At the r2SCAN level, Ca$_4$RuN$_4$ [P$\bar{1}$] shows a net magnetic moment of 0.0 μB per atom. At the r2SCAN level, RbLiHgF$_6$ [P312] shows a net magnetic moment of 0.2 μB per atom. At the r2SCAN+U level, NiMnSc$_2$O$_6$ [P2$_1$/c] shows a net magnetic moment of 0.5 μB per atom. At the r2SCAN+rVV10 level, Gd2AsCl2 [P-3m1] shows a net magnetic moment of 0.0 μB per atom. At the r2SCAN level, V$_4$GaGeN$_2$ [P$\bar{6}$m2] shows a net magnetic moment of 0.0 μB per atom. According to r2SCAN+rVV10, Rb$_2$TcBr$_5$F [I4mm] has a net magnetic moment of 0.0 μB per atom. At the r2SCAN level, Sc$_5$Ni$_2$Si [I4/mcm] shows a net magnetic moment of 0.0 μB per atom. At the r2SCAN level, SrFeNiP$_2$ [I$\bar{4}$m2] shows a net magnetic moment of 0.0 μB per atom. At the r2SCAN+U+rVV10 level, CsLiCoI₄ [P2₁/m, #11] shows a net magnetic moment of 0.0 μB per atom. According to r2SCAN, Am$_5$Tc$_2$O$_{12}$ [C2/m] has a net magnetic moment of 1.5 μB per atom. According to r2SCAN, ScCoNiSi$_2$ [I$\bar{4}$m2] has a net magnetic moment of 0.2 μB per atom. At the r2SCAN level, Sr₂ScRuO₆ [Fm3̄m, #225] shows a net magnetic moment of 0.0 μB per atom. At the r2SCAN+rVV10 level, Ba$_6$GaSb$_2$ [P$\bar{6}$2m] shows a net magnetic moment of 0.1 μB per atom. At the r2SCAN+rVV10 level, KNp$_2$S$_4$ [P2/m] shows a net magnetic moment of 1.0 μB per atom. According to r2SCAN, Sr6NiAu2 [R-3] has a net magnetic moment of 0.0 μB per atom. At the r2SCAN level, CeMn₄S₈ [R3̄m, #166] shows a net magnetic moment of 0.1 μB per atom. According to r2SCAN, La3Fe7Al2 [R-3m] has a net magnetic moment of 0.0 μB per atom. At the r2SCAN+rVV10 level, Tl2CrU2S6 [C2/m] shows a net magnetic moment of 0.7 μB per atom. At the r2SCAN+U+rVV10 level, C$_6$H$_{12}$N$_2$NiO$_6$ [P2$_1$] shows a net magnetic moment of 0.1 μB per atom. According to r2SCAN, FeCo2 [C2/m] has a net magnetic moment of 2.2 μB per atom. According to r2SCAN, Pd$_2$MnIn [P4/mmm] has a net magnetic moment of 0.0 μB per atom. According to r2SCAN+rVV10, TcOCl2 [C2/m] has a net magnetic moment of 0.0 μB per atom. According to r2SCAN+rVV10, Rb$_4$Ce$_3$YSe$_8$ [R$\bar{3}$m] has a net magnetic moment of 0.1 μB per atom. At the r2SCAN+U level, CsLuFeO3 [Cmcm] shows a net magnetic moment of 0.0 μB per atom.